LaCmCl$_6$ (P$\bar{6}$) was studied in DD-r²SCANH, where its calculated VBM–CBM gap equals 6.55 eV.